DFT results

* Y₃PdAl₃Sn₂ [P6̄2m]: r2SCAN yttrium 4d density of states at the Fermi energy per eV per yttrium atom 0.63, palladium 4d density of states at the Fermi energy per eV per palladium atom 0.34, aluminum 3p density of states at the Fermi energy per eV per aluminum atom 0.26, tin 5s density of states at the Fermi energy per eV per tin atom 0.035, tin 5p density of states at the Fermi energy per eV per tin atom 0.20
* C₁₅H₁₅F₃N₄O₂ [P1̄]: r²SCAN with spin–orbit coupling r2SCAN-calculated gap including spin-orbit effects 2.69 eV
* Cs₂Be₂O₃ [P2₁/c]: r²SCAN with spin–orbit coupling spin splitting of the valence band 0.00 meV, valence-band spin-splitting coefficient α 0.00 eV Å, spin-splitting energy ΔE (CB) 0.00 meV, spin-splitting coefficient α for conduction electrons 0.00 eV Å
* MnSeO₄ [Pnma]: r²SCAN+U max. atomic-sphere spin moment ms 4.19 μ_B, average spin splitting in the highest 1 eV of occupied states 0.006 eV, mean spin splitting ⟨ΔEs⟩ of the empty bands (lowest 1 eV) 0.030 eV, stabilization energy of the best altermagnetic state over the best competing magnetic state 2.2 meV per magnetic atom; vs lab value: ordered moment 5 μB (CuSO4 type, for Mn, neutron diffraction)
* C₁₁H₁₂O₅ [P1]: r²SCAN+rVV10 me* (15° from [110]) 1.4 m₀, me* (20° from [11̄1]) 2.3 m₀, me* (12° from [101̄]) 7.8 m₀
* BaGe₂Br₆ [C2/m]: r²SCAN+rVV10 mh* (DOS) 4.3 m₀, effective density of states in the valence band at 300 K 2.2e+20 per cm³, energy offset between the first and second valence bands 0.03 eV
* Sc₃PtIn₃Ge₂ [P6̄2m]: r2SCAN D(EF) 0.59 per eV per atom
* Sr2Ag4Zn [P21/m]: r2SCAN ρλ product along the least favorable axis 32.2 ×10⁻¹⁶ Ω m²
* Eu3Ga2 [C2/c]: r2SCAN ⟨q_Bader⟩(Eu) 1.01 e, ⟨q_Bader⟩(Ga) -1.51 e
* TlCl₃ [C2/m]: r²SCAN+rVV10 shifted to the HSE06 gap direct absorption edge (α = 1 μm⁻¹) 3.48 eV, calculated onset–gap separation (E_onset − E_gap) 0.17 eV, direct absorption edge (α = 10 μm⁻¹) 3.87 eV, α_dir(589 nm) 0.00 per μm, ideal solar cell efficiency η (thickness L = 0.5 μm, direct absorption) 1.3 %
* C₃N₃Cl₃ [C2/c]: r²SCAN+rVV10 C 2p orbital occupancy per atom 1.9, C 2p-band center vs. VBM (occupied states) -5.45 eV, N 2p orbital occupancy per atom 3.7, N 2p-band center vs. VBM (occupied states) -3.32 eV, Cl 3p orbital occupancy per atom 5.0, Cl 3p-band center vs. VBM (occupied states) -2.02 eV
* LaGaTiO₅ [C2/c]: r2SCAN calculated electronic band gap 3.4 eV
* ZrTa3Nb4 [P4/mmm]: r2SCAN zirconium 4d density of states at the Fermi energy per eV per zirconium atom 1.42, tantalum 5d density of states at the Fermi energy per eV per tantalum atom 1.13, niobium 4d density of states at the Fermi energy per eV per niobium atom 1.39
* BiGaCr₂S₆ [P2₁/m]: r2SCAN ⟨q_Bader⟩(Bi) 1.35 e, ⟨q_Bader⟩(Ga) 1.32 e, ⟨q_Bader⟩(Cr) 1.42 e, ⟨q_Bader⟩(S) -0.92 e
* KCdGeP₂ [P1̄]: r²SCAN+rVV10 me* (3° from [011̄]) 0.35 m₀, me* (8° from [11̄1̄]) 1.1 m₀, me* (7° from [100]) 1.4 m₀
* Hg₂AsCl [Pmma]: r²SCAN with spin–orbit coupling spin splitting of the valence band 0.00 meV, valence-band spin-splitting coefficient α 0.00 eV Å, spin-splitting energy ΔE (CB) 0.00 meV, spin-splitting coefficient α for conduction electrons 0.00 eV Å
* Sc₃Au₂In₂ [Cmmm]: r2SCAN scandium 3d density of states at the Fermi energy per eV per scandium atom 0.78, gold 5d density of states at the Fermi energy per eV per gold atom 0.057, indium 5s density of states at the Fermi energy per eV per indium atom 0.023, indium 5p density of states at the Fermi energy per eV per indium atom 0.29
* Sr₂IrZn₂ [C2/m]: r2SCAN mean atomic volume 25 Å³/atom
* InAtBr [Cm]: r²SCAN+rVV10 hole mass 16° off the a-axis 1.1 m₀, hole effective mass along b 1.5 m₀, hole effective mass at 16 degrees from the direction perpendicular to the ab plane 2.6 m₀
* Y₄Ru₃Rh [P4/mmm]: r2SCAN absorption cross section per particle volume (C_abs/V) for a small sphere immersed in water, 400 to 700 nm 20 μm²/μm³, absorption cross section per particle volume (C_abs/V) for a small sphere immersed in water, 700 to 1350 nm 8.1 μm²/μm³
* BaNiH₆ [R3̄m]: r2SCAN average Bader volume per Ba atom 26.0 Å3, average Bader volume per Ni atom 11.7 Å3, average Bader volume per H atom 8.3 Å3
* Rb₂Ag₂HfSe₄ [C222]: r²SCAN+rVV10 shifted to the HSE06 gap refractive index along the a axis at 589 nm 2.42, refractive index n along [010] at λ = 589 nm 2.40, refractive index at 589 nm for light polarized along c 2.41
* Ruddlesden-Popper Sr₄Fe₃O₁₀: r²SCAN+U relative change in magnetic moment per unit volumetric strain, (dM/M)/(dV/V) 0.22, K 145 GPa
* Fe3Co8Ga5 [R-3m]: r2SCAN ⟨q_Bader⟩(Fe) 0.36 e, ⟨q_Bader⟩(Co) -0.29 e, ⟨q_Bader⟩(Ga) 0.25 e
* YZrGa3 [Cmcm]: r2SCAN ⟨q_Bader⟩(Y) 1.64 e, ⟨q_Bader⟩(Zr) 1.36 e, ⟨q_Bader⟩(Ga) -1.00 e
* SrV₄O₈ [C2/m]: r²SCAN+U elastic constant C46 2.7 GPa
* K₃PaGe₂Se₆ [C2/m]: r²SCAN+rVV10 mean atomic volume 28 Å³/atom
* Ca6AgGa5 [Cmmm]: r2SCAN ⟨q_Bader⟩(Ca) 1.31 e, ⟨q_Bader⟩(Ag) -1.24 e, ⟨q_Bader⟩(Ga) -1.32 e
* Co₃GaAl₂ [P4/mmm]: r2SCAN elastic constant C11 292 GPa, elastic constant C12 115 GPa, elastic constant C13 112 GPa, elastic constant C33 328 GPa, elastic constant C44 148 GPa, elastic constant C66 148 GPa
* Sr₃SnSe₄ [P4/mmm]: r²SCAN+rVV10 calculated SOC-corrected minimum direct gap 0.74 eV
* C₁₅H₁₅NO₂ [P1̄]: r²SCAN+rVV10 main component Vzz of the EFG tensor at N 3.45 ×10²¹ V/m², asymmetry parameter η of the N EFG tensor 0.70, N quadrupolar coupling constant CQ (absolute value) 1.70 MHz, highest-frequency N NQR line 1.58 MHz
* BaAc₂ZnO₅ [I4/mcm]: r2SCAN effective mass of electrons in the (001) plane 0.63 m₀, electron effective mass along [001] 2.2 m₀